Simulation summary

formula; symmetry; system; method; result; expt.
δ′-LiAl3; Pm-3m; -; CHGNet 0.3.0 (machine-learned potential); cell volume per atom 16.3 Å³/atom; -
1T'-TaTe₂; C2/m, No. 12; +2% [100] uniaxial strain, lateral dimensions fixed; DFT-LDA; average DOS within approximately ±0.2 eV of the Fermi level 0.361 states/eV per atom; -
monoclinic GaCu₂ScO₄; P2/m, No. 10; -; PBE+U; calculated electronic band gap 1.58 eV; -
orthorhombic ZrCuAgS₃; Cmcm, No. 63; -; DFT-LDA; harmonic mean of the directional hole effective masses 0.551 mₑ; -
IrMoO5; Amm2; -; DFT (PBEsol); maximum first-shell Ir–neighbour separation r_max 2.048 angstrom; -
rhombohedral AuPd; R3̄m, No. 166; -; PET-OMAD-S (machine-learned potential); cell volume per atom 15.7 Å³/atom; -
hexagonal YBe₂N₂Cl; P6̄m2, No. 187; -; MS2; heat of formation -1.04 eV per atom; -
trigonal B₆PN₅; P31m, No. 157; -; DFT (PBEsol); harmonic mean of the directional hole effective masses 0.663 mₑ; -
Fe3P; I-4; -; revPBE; "average DOS within approximately ±0.4 eV of the Fermi level 0.846 states/eV per atom; near-E_F spin polarization -40.29 %; highest spin magnetic moment among all atomic sites 2.342 μ_B"; ordered moment = 2.12 μB (Fe3P type, for Fe, Fe(I) site, neutron diffraction)
trigonal W₄S₅Te₃; P3m1, No. 156; uniaxially strained by +2% along [11̄00]; PBE+D3(BJ); mean transverse strain ε_trans -0.390 %; -
tetragonal V₂SiC; P4/mmm, No. 123; -; DFT (PBE); "elastic stiffness c13 78.21 GPa; elastic stiffness c33 394.3 GPa; elastic stiffness c44 51.77 GPa; Hill-averaged Poisson ratio 0.296; aggregate compressional wave velocity V_P 7.830 km/s; aggregate shear-wave velocity V_S 4.218 km/s"; -
tetragonal LuSi₂NbO₈; I4̄m2, No. 119; +3.6% (100) biaxial strain; DFT (PBE); "elastic strain energy 39.49 meV atom⁻¹; mean in-plane normal stress in the tension-positive convention 14.57 GPa"; -
cubic Ta₂Cd₂O₇; Fd3̄m, No. 227; +3% [110] uniaxial strain, lateral dimensions fixed; DFT (PBEsol); "average nearest-neighbor distance ⟨d_NN⟩ 2.056 angstrom; minimum first-shell distance around Cd 2.255 angstrom; maximum first-shell Cd–neighbour separation r_max 2.291 angstrom"; -
orthorhombic HfSiO₄; Cmmm, No. 65; -; DFT (PBEsol); static relative permittivity 21.8; HfSiO4 (amorphous): static permittivity = 15
trigonal ZnBe₅Hg₃Cd₃S₁₂; P31m, No. 157; -1.5% (0001) biaxial strain; r2SCAN meta-GGA; effective mass of electrons 0.21 mₑ; -
Co4GeSi3; P21; +2.4% uniaxial strain along [010]; DFT-LDA; average DOS within approximately ±0.4 eV of the Fermi level 0.572 states/eV per atom; -